DFT-r2SCAN predicts that a La-on-Y substitution in YFeSi (space group P4/nmm) (sublattice concentration 1/8) has a DOS near EF (about ±0.4 eV) of 0.767 states/eV per atom.
AM05 predicts that a Ga-on-Mg substitution in Ca2MgAg4Al3 (space group P-4m2) (sublattice concentration 1/4) has a DOS near EF (about ±0.4 eV) of 0.506 states/eV per atom.
DFT-r2SCAN gives a neutral Sb-on-B antisite defect (site 2 of 2) in InGa2B2Sb5 (space group Cm) (supercell size: 30 atoms) a DOS near EF (about ±0.4 eV) of 0.158 states/eV per atom.
DFT-r2SCAN predicts that CaAu6Si2 (space group P4/mmm) has a DOS near EF (about ±0.4 eV) of 0.283 states/eV per atom.
HSE12s gives a vanadium-on-Mo substitution in MoAl12 (space group Im-3) (sublattice concentration 1/4) (remark: doubtful) a DOS near EF (about ±0.4 eV) of 0.300 states/eV per atom.
TM gives La5Sn3O (space group P63/mcm) a DOS near EF (about ±0.4 eV) of 0.637 states/eV per atom.
DFT-r2SCAN predicts that Sr2PtNSb (space group P4/mmm) has a DOS near EF (about ±0.4 eV) of 0.266 states/eV per atom.
DFT-PBEsol gives MnFe4 (space group P-1) a DOS near EF (about ±0.4 eV) of 1.105 states/eV per atom, a spin polarization around the Fermi energy of 38.58 % and a maximum atom-resolved spin moment of 2.137 μB.
DFT-HSE06 gives a Cl-on-P substitution in Y6SbP2Se3 (space group P-1) (sublattice concentration 1/6) a DOS near EF (about ±0.4 eV) of 0.295 states/eV per atom.
DFT-HSE06 predicts that Ta3Nb2N5 (space group P-6m2) has a DOS near EF (about ±0.4 eV) of 0.031 states/eV per atom.
rev-vdW-DF2 gives a neutral Y vacancy defect (16-fold site) in YRh2Pt (space group C2/m) (supercell size: 36 atoms) a DOS near EF (about ±0.4 eV) of 0.846 states/eV per atom.
DFT-HSE06 predicts that an Ag-on-Au substitution in MgScPtAu (space group F-43m) (sublattice concentration 1/16) has a DOS near EF (about ±0.4 eV) of 0.415 states/eV per atom.
DFT-r2SCAN gives La2Pd6B (space group P-3m1) a DOS near EF (about ±0.4 eV) of 0.324 states/eV per atom.
r2SCAN-L gives a neutral Y-on-Ga antisite defect (site 1 of 3) in MgY4Ga3 (space group P4/mmm) (supercell size: 32 atoms) a DOS near EF (about ±0.4 eV) of 0.795 states/eV per atom.
r2SCAN+SOC predicts that La substituting for Ba in Ba2Zn6Sn3 (space group P31m) (1 in 6) has a DOS near EF (about ±0.4 eV) of 0.232 states/eV per atom.
HSE12s predicts that WV2IrO8 (space group Imm2) has a DOS near EF (about ±0.4 eV) of 0.000 states/eV per atom and a maximum atom-resolved spin moment of 1.607 μB.